crystal	symmetry	case	theory	remark	result	expt.
lanthanum iron oxide (La₃FeO₆)	#36	-	LDA+U	-	largest single-site spin moment (m_max) 3.988 Bohr magnetons	-
niobium tungsten aluminum nitride (NbW₃Al₂N₆)	#146	C_N defect (site 3 of 4), 16.7% C doping	PBEsol+SOC	-	D(E) averaged from about 0.4 eV below to about 0.4 eV above EF 0.381 states/eV per atom	-
Ag₂ZnGeTe₄	#82	Ga_Ge defect, substitution level 1/4	BEEF-vdW	doubtful: it includes the strain energy of another functional's geometry	substitution energy -0.46 eV	-
terbium hexaboride(111)	#221	7.1 Å thick film	DFT-PBEsol	-	work function φ 4.68 eV	TbB6 (Pm-3m): work function = 3.26 eV (thermionic emission)
lanthanum ruthenium antimonide (LaRu₂Sb₂)	#129	V_Ru⁰ defect (5-fold site), 30-site supercell, all Δμ = 0 relative to the elemental phases	rMS-RPBEl	doubtful: it includes the strain energy of another functional's geometry	E_form 0.22 eV	-
BaPd2S4	P21/m	Sb substituting for S (next to 1 S), 1 in 16	DFT (LDA)	-	net spin magnetization integrated over the cell 0.944 Bohr magnetons; largest single-site spin moment (m_max) 0.214 Bohr magnetons	-
intermetallic Ti₄IrRh	#123	-	r2SCAN+SOC	-	average volume per atom 15.2 Å³/atom	-
Ca2Zr3O8	C2/m	(100) surface, 15.7 Å film	DFT-PBEsol	-	specific surface energy 0.75 J/m2	-
IrRh3	I4/mmm	Au substituting for Rh (site 1 of 2), 1 in 24	OFR2	doubtful: it includes the strain energy of another functional's geometry	substitution energy 0.72 eV	-
ScZrSi	P4/nmm	neutral Zr-on-Sc antisite, 24-atom cell	DFT-HSE06	-	D(E) averaged from about 0.4 eV below to about 0.4 eV above EF 0.553 states/eV per atom	-
intermetallic Co₃Ni	#194	V_Co⁰ defect, calculated in a cell of 24 atoms	DFT-r2SCAN	-	average outward breathing displacement of the defect's nearest neighbours -0.019 Å; maximum host-atom displacement 0.052 Å	-
GaAl7N8	Fmm2	neutral Al vacancy (site 3 of 4), 48-atom cell	DFT-r2SCAN	-	average outward breathing displacement of the defect's nearest neighbours 0.099 Å; maximum host-atom displacement 0.323 Å	-
Ta3Mo5	Im-3m	-	DFT-r2SCAN	-	B0 249 GPa	-
La₄AsTe₃	#139	-	TASK	-	D(E) averaged from about 0.4 eV below to about 0.4 eV above EF 0.520 states/eV per atom	-
lanthanum gadolinium aluminum fluoride (La₂GdAl₃F₁₈)	#71	-	DFT-PBEsol	-	average bond length from Gd to its 6 closest atoms 2.222 Å	-
intermetallic WPt₆Ni	#123	-	DFT-HSE06	-	D(E) averaged from about 0.4 eV below to about 0.4 eV above EF 0.455 states/eV per atom; spin polarization ratio near the Fermi energy -13.68 %; largest single-site spin moment (m_max) 1.032 Bohr magnetons	-